First-principles data

Q: What does r²SCAN give for La$_2$HfCo [Pnma]?
A: The average volume per atom is 26.0 A^3/atom.

Q: What does r²SCAN give for Ba$_2$In$_2$O$_5$ [Pmm2]?
A: The hull distance is 70 meV/atom, the atomisation energy per atom is 4.81 eV atom⁻¹ and the calculated density is 6.50 g cm⁻³.

Task: estimate the r²SCAN+U result for Ni$_3$(P$_2$O$_7$)$_2$ [P2$_1$/c].
Answer: Bader partial charge averaged over Ni sites 1.52 e, Bader partial charge averaged over P sites 3.88 e and Bader partial charge averaged over O sites -1.44 e

Task: estimate the r²SCAN+U result for NaMgTiCl6 [C2/c].
Answer: Mg quadrupolar coupling magnitude 1.15 MHz, Mg NQR frequency ν$_{NQR}$ (highest line) 0.345 MHz, main component V$_{zz}$ of the EFG tensor at Ti 8.97 ×10²¹ V/m², electric field gradient asymmetry η at the titanium nucleus 0.10, Ti quadrupolar coupling magnitude 53.6 MHz and Ti NQR frequency ν$_{NQR}$ (highest line) 11.5 MHz

Task: estimate the r²SCAN result for Sc$_5$MoN$_6$ [C2/m].
Answer: Bader partial charge averaged over Sc sites 1.85 e, Bader partial charge averaged over Mo sites 1.67 e and Bader partial charge averaged over N sites -1.82 e

Q: What does r²SCAN+rVV10 give for La$_2$SiTe [R$\bar{3}$m]?
A: The maximum ρλ over the transport axes is 259 ×10⁻¹⁶ Ω m².

Q: What does r²SCAN+rVV10 give for CdLuRbSe3 [Cmcm]?
A: The average volume per atom is 28.6 A^3/atom.

Q: What does r²SCAN+rVV10 give for stannite-type Cu$_2$CdGeTe$_4$?
A: The average Bader volume per Cu atom is 16.9 Å^3, the average Bader volume per Cd atom is 24.0 Å^3, the average Bader volume per Ge atom is 21.2 Å^3 and the average Bader volume per Te atom is 36.6 Å^3.

Task: estimate the r²SCAN result for CaTiOsO$_6$ [C2].
Answer: formation energy per atom -2.36 eV atom⁻¹

Task: estimate the r²SCAN+rVV10 shifted to the HSE06 gap result for Ba2SrSnS4 [Imma].
Answer: n (E ∥ a, λ = 589 nm) 2.61, refractive index along the b axis at 589 nm 2.64 and index of refraction along c at a wavelength of 589 nm 2.61

Q: What does r²SCAN give for Ca$_3$La [P4/nmm]?
A: The free-carrier plasma frequency is 2.29 eV, the √⟨v_F²⟩ is 2.92 ×10⁵ m/s, the ρλ is 30.5 ×10⁻¹⁶ Ω m², the smallest principal plasma frequency is 2.14 eV, the largest principal value of ω$_p$ is 2.35 eV and the ρλ product along the best axis is 29.0 ×10⁻¹⁶ Ω m².

Q: What does r²SCAN give for HfTiRuRh [P4mm]?
A: The average volume per atom is 15.8 A^3/atom.

Q: What does r²SCAN+rVV10 give for K6SI2Cl2 [C2/m]?
A: The electron effective mass is 0.54 mₑ.

Task: estimate the r²SCAN result for Ni$_5$RuPt$_4$ [P4/mmm].
Answer: formation energy per atom -0.06 eV atom⁻¹

Q: What does r²SCAN give for La$_2$MnAu$_3$Ge$_4$ [P$\bar{4}$m2]?
A: The Bader partial charge averaged over La sites is 1.63 e, the Bader partial charge averaged over Mn sites is 0.60 e, the Bader partial charge averaged over Au sites is -1.02 e and the Bader partial charge averaged over Ge sites is -0.20 e.

Q: What does r²SCAN give for Ca$_7$In$_2$Ga [C2/c]?
A: The Bader partial charge averaged over Ca sites is 1.23 e, the Bader partial charge averaged over In sites is -2.85 e and the Bader partial charge averaged over Ga sites is -2.91 e.